Simulation summary

Within LDA, orthorhombic B2Fe3Pd [#42] is found to have a density of states within about 0.4 eV of the Fermi energy of 0.801 states/eV per atom, a spin polarization P close to the Fermi level of -31.81 % and a maximum site-projected spin moment of 2.112 μ_B.
Within r2SCAN, tetragonal BRh [#139] is found to have a density of states within about 0.4 eV of the Fermi energy of 0.390 states/eV per atom and an ω_max(Γ) of the simulation cell of 693.8 cm^-1.
Within LDA, monoclinic F8OW2 [#12] (+1.2% biaxial strain in the (001) plane) is found to have a density of states within about 0.4 eV of the Fermi energy of 0.491 states/eV per atom, a strain energy E_s of 0.523 meV/atom and a mean in-plane stress (negative in compression) of 0.463 GPa.
Within PBEsol, orthorhombic Al5Cu2GaLa2 [#38] is found to have a density of states within about 0.4 eV of the Fermi energy of 0.314 states/eV per atom, a VRH shear modulus G of 58.25 GPa, a Young's modulus E in the Hill approximation of 143.4 GPa, an ω_max(Γ) of the simulation cell of 339.9 cm^-1, a mixing energy relative to LaCuGa3 and LaCuAl3 in the I4mm structure of -20.37 meV/atom and an isotropic Poisson ratio (VRH) of 0.231.
Within HSE12, monoclinic Ge3MoSiV [#8] is found to have a density of states within about 0.4 eV of the Fermi energy of 0.273 states/eV per atom and a mixing energy relative to VMoSi4 and VMoGe4 in the C2/m structure of 16.83 meV/atom.
Within AM05, Zr2GaN [C2/m] is found to have a density of states within about 0.4 eV of the Fermi energy of 0.383 states/eV per atom.
monoclinic Ag10InSn [#12] (+3% biaxial strain in the (001) plane, other dimensions held) was studied in HSE06, where its density of states within about 0.4 eV of the Fermi energy equals 0.238 states/eV per atom, its strain energy E_s equals 16.20 meV/atom and its mean in-plane stress (negative in compression) equals 4.314 GPa.
rhombohedral NP2W3 [#155] was studied in PBEsol, where its density of states within about 0.4 eV of the Fermi energy equals 0.556 states/eV per atom, its VRH shear modulus G equals 96.90 GPa, its Young's modulus E in the Hill approximation equals 261.0 GPa, its ω_max(Γ) of the simulation cell equals 438.5 cm^-1, its mixing energy relative to WN and WP in the P-6m2 structure equals 231.0 meV/atom and its isotropic Poisson ratio (VRH) equals 0.347.